Calculated properties

With DFT (r2SCAN), we obtain for Cu2MnSiS4 (space group Pmn21) a density of 3.82 g/cm³, an energy above competing phases of -9 meV/atom and a cohesive energy of 4.15 eV/atom. As measured, it has a density of 3.7431 g/cm³ (orthorhombic, calculated from X-ray cell).
With Meep, on r2SCAN, we obtain for trigonal Y5N4 (space group P-3m1) (gap: HSE06, wavelength: 365, period: 100, width: 30, height: 150) a wire-grid extinction ratio at 365 nm of 13.1 dB and a wire-grid transmittance at 365 nm of 74 %.